Computed values

| Crystal | Space group | Theory | Result |
|---|---|---|---|
| La4PtSe3 | Cmmm | Eliashberg theory (on r2SCAN's linear response, with PBEsol's spin-orbit correction) | r2SCAN electronic specific heat coefficient γ, including any spin-orbit correction 15.54 mJ/(mol K²); anisotropic Eliashberg Tc with the r2SCAN functional (incl. SOC correction, if any) 0.0 K; electron-phonon coupling constant 0.34; isotropic Eliashberg T_c 0.0 K; λ × mean-squared phonon energy from r2SCAN (SOC correction included, if any) 49 meV²; logarithmic average phonon frequency ω_log in r2SCAN, including any spin-orbit correction 10.1 meV |
| YSc2Zr2N5 | R3m | r2SCAN with the coupling to phonons | r2SCAN electronic specific heat coefficient γ, including any spin-orbit correction 6.68 mJ/(mol K²) |